Simulation summary

Formula & Space group & Case & Functional & Remark & Eb to the dislocation (q = 0, Eb > 0 attractive) [eV] \\
\hline
silicon carbide & P63mc, #186 & V substituting for Si at the C-core vacancy-type Frank partial dislocation, 4H, 1/4[0001] Burgers vector, ⟨11-20⟩ line, (0001) fault, lowest core configuration found, one defect per 12.3 Å of dislocation line & dielectric-dependent r2SCAN hybrid on r2SCAN geometries & the same calculation in r2SCAN missed its lab check in Si & 1.77 \\